Formula; Space group; System; Method; Remark; Result
NbRh3Ge2 (niobium rhodium germanide); No. 123; -; HSE06; -; atomic volume 14 Å3/atom
La2Zn2AsSbO2; No. 99; +2.4% biaxial strain in the (001) plane; MACE-MPA-0 (machine-learned potential); -; lowest zone-centre optic mode frequency (negative when imaginary) 49.37 cm^-1
SrGaP (strontium gallium phosphide); No. 129; -; vdW-DF-cx; doubtful: it includes the strain energy of another functional's geometry; heat of formation -0.8 eV per atom
WTiRu2C4 (tungsten titanium ruthenium carbide); No. 25; -; SCAN+rVV10; doubtful: it includes the strain energy of another functional's geometry; heat of formation 0.1 eV per atom